Within DFT (PBEsol), Mn2Fe2Co (Fmmm) is found to have a magnetization M of 1.59 Bohr magnetons per atom.

Within r2SCAN meta-GGA, CuAl3 (R-3m) is found to have a density of states within about 0.4 eV of the Fermi energy of 0.361 states/eV per atom.

CoRh (1 1 0) (P4mm, no. 99) (7.4 Å thick film) was studied in r2SCAN meta-GGA, where its magnetization M equals 1.47 Bohr magnetons per atom.

Ga5Co2La (Immm, no. 71) was studied in DFT (PBEsol), where its ΔE_f equals -0.49 eV/atom.